1. RaPb2P2 (space group R-3m, No. 166): r2SCAN+rVV10 CBM effective mass 0.17 m_0
2. Li2BeB2O5 (space group C2/c, No. 15): r2SCAN CBM effective mass 0.67 m_0
3. Li2MgPdO4 (space group P2/m, No. 10): r2SCAN CBM effective mass 1.40 m_0
4. PbSbO2At (space group Cmcm, No. 63): r2SCAN CBM effective mass 0.35 m_0
5. RbSrRuO3 (space group C2/m, No. 12): r2SCAN CBM effective mass 1.20 m_0
6. K2GeBr2Cl2 (space group I4/mmm): r2SCAN+rVV10 CBM effective mass 0.31 m_0
7. Rb3Sc2InS6 (space group C2/m, No. 12): r2SCAN+rVV10 CBM effective mass 0.88 m_0
8. Cu3AuS2 (space group R-3m): r2SCAN CBM effective mass 0.28 m_0
9. Rb3Ca2RhO6 (space group C2/m, No. 12): r2SCAN CBM effective mass 4.50 m_0
10. Cs2BaTa2O7 (space group I4/mmm, No. 139): r2SCAN CBM effective mass 0.48 m_0
11. In3GaF6 (space group Fmmm): r2SCAN CBM effective mass 0.39 m_0
12. C10H10N2O3 (space group P21, No. 4): r2SCAN+rVV10 CBM effective mass 5.20 m_0